{"formula": "rocksalt TiC", "sg": "Fm-3m", "case": "Hf incorporated on the Ti sublattice (Hf_Ti)", "xc": "RPBE", "remark": "not checked against measurements", "relaxation volume [Å³]": 5.4, "slope of the formation energy with tensile biaxial strain in the (001) plane [meV/%]": -121, "slope of the formation energy with tensile strain under uniaxial stress along [100] [meV/%]": -48}
{"formula": "monoclinic ZrO2", "case": "complex formed by N incorporated on the O sublattice and F incorporated on the O sublattice (N_O–F_O), most stable configuration of each charge state", "xc": "DD-r²SCAN", "remark": "not checked against measurements", "relaxation volume (charge 0) [Å³]": 2.4, "slope of the formation energy with tensile biaxial strain in the (001) plane (charge 0) [meV/%]": -35, "slope of the formation energy with tensile strain under uniaxial stress along [100] (charge 0) [meV/%]": -27}